First-principles data

harmonic transition-state theory on rev-vdW-DF2 gives the reaction Mo((CH3)3CN)2(N(CH3)2)2* → Mo(CH3C(CH2)(CH3)N)((CH3)3CN)(N(CH3)2)2* + H* on Mo(110) precovered with 9.1 NH per nm² (surface cell area 1.75 nm²) (remark: this method missed its lab check on clean surfaces' barriers; the layer rearranges into a higher form than its reference, and a lower one may exist; getting through the layer probably has a higher barrier; may be too fast, as any rise to the separated fragments isn't counted) a log10 of the reaction probability per collision from the gas (300 °C, if the layer doesn't block it) of -7.0.